Calculated properties

Crystal; Symmetry; Theory; Volume [Å³ per atom]
LuVF6; Imma; r2SCAN+U; 20.6